Crystal, Space group, System, observed, Theory, Remark, Result
FeScRuO₅, P2₁/c, -, -, r2SCAN+U, -, density 5.27 g/cc; energy above the convex hull of competing phases 63 meV per atom
Pt2Ga2Te5, P-3m1, -, -, r2SCAN+rVV10, -, density 7.97 g/cc; energy above the convex hull of competing phases 49 meV per atom; cohesion energy 3.83 eV/atom; density of states at the Fermi energy 0.13 per eV per atom
TiFeAl, Cmcm, -, -, "r2SCAN+DMFT at 600 K with a fixed double counting, paramagnetic", -, "E_g (DMFT, paramagnetic) 0.0 eV"
lanthanum difluoride(301) surface, I4/mmm, -, -, DFT (r2SCAN), -, ionisation energy 2.49 eV
Ruddlesden–Popper Sr₃V₂O₇, I4/mmm, -, -, spin-polarised G₀W₀@HSE06, -, HSE06+G0W0 offset of the lowest empty d level above the conduction band minimum 0.00 eV
Mn₃TiN₃, P2/m, -, -, DFT (r2SCAN), -, maximum magnetic moment on an individual atom 3.61 μB; J_s 0.01 T; unsigned degree of spin polarisation at E_F 6 %; ferromagnetic stabilization energy relative to the lowest competing magnetic order -190 meV per magnetic atom
La3Rh4Zn4, Immm, -, -, DFT (r2SCAN), -, density 8.43 g/cc; energy above the convex hull of competing phases 61 meV per atom; cohesion energy 4.22 eV/atom; density of states at the Fermi energy 0.46 per eV per atom
BC₆N, Cc, nonmagnetic calculation, -, DFT (r2SCAN), -, volume 9.3 Å^3/atom
B₄AsP₃, P4̄3m, -, -, derived from diffusion Monte Carlo on cohesion (with LDA's fixed nodes) and from the RPA on formation and cohesion (on r2SCAN's orbitals), -, RPA underestimation of the cohesive energy 0.24 eV/atom
Mg₂Mn₂VO₅, Immm, -, -, r2SCAN+U, -, ΔE_f -2.42 eV/atom
BP₃N₆, C2, -, -, DFT (r2SCAN), -, modulus of rigidity (G) 109 GPa; elastic modulus 267 GPa
tin disulfide, P6₃/mmc, -, "SnS2 (P-3m1): formation enthalpy -40 kcal/mol, or -0.578 eV/atom (298 K)", r2SCAN+rVV10, -, ΔE_f -0.21 eV/atom
NiNbF₈, Cmmm, -, -, r2SCAN+U+rVV10, the magnetic order is undecided, maximum magnetic moment on an individual atom 1.03 μB; J_s 0.00 T; ferromagnetic stabilization energy relative to the lowest competing magnetic order -1 meV per magnetic atom
Ba3YInSb4, P212121, -, -, hybrid DFT (HSE06), -, calculated minimum direct band gap 1.58 eV; density 5.24 g/cc
YNbO₃, Pbcn, -, -, DFT (r2SCAN), -, total magnetic moment per atom 0.00 μ_B/atom
simple cubic Bi, Pm-3m, no spin, "Bi (phase not stated): band gap 0.8 eV (monolayer, planar honeycomb bonded to SiC(0001), topologically nontrivial gap)", r2SCAN+rVV10, -, calculated band gap E_g 0.00 eV